Computed values

TlCuSc2Se4 in R3m (ion: Cu, by: vacancy) was studied in the learned potential PET-MAD (on structures that it relaxed and DFT didn't), where its activation energy for Cu vacancy hopping (machine-learned force field) equals 0.30 eV.
RbCu4S3 in P4/mmm (ion: Cu, by: vacancy, directions: 1) was studied in a learned potential (on structures that it relaxed and DFT didn't), where its activation energy for Cu vacancy hopping (machine-learned force field) equals 0.28 eV.